DFT results

hexagonal YLuRu6C4 in P6/mmm, no. 191 by DFT (PBE) -> average DOS within approximately ±0.4 eV of the Fermi level 0.466 states/eV per atom